First-principles data

When Pt3PdSi2 (space group C222) is calculated with HSE12s, the calculated Eg is 0.00 eV. When Y2ZnAl (space group Amm2) is calculated with HSE12, the density of electronic states g(E) within roughly 0.2 eV on either side of the Fermi level is 0.484 states/eV per atom and the Fermi velocity averaged over the Fermi surface is 4.180 10⁵ m/s. We ran GGA-PBEsol on BaBiPO6 (space group P312) and found that its lowest q = 0 optical phonon frequency ν_opt (minus sign if imaginary) is 92.62 cm^-1, its mean high-frequency relative permittivity is 4.442, its static refractive index n(0) averaged over directions is 2.108 and its birefringence Δn (ne − no) is -0.423. We ran HISS on Ge3C (space group R-3m) (+1.6% biaxial strain in the (0001) plane) and found that its density of electronic states g(E) within roughly 0.2 eV on either side of the Fermi level is 0.048 states/eV per atom, its strain energy Es is 6.651 meV per atom and its half-trace of the in-plane stress tensor (compression negative) is 3.844 GPa.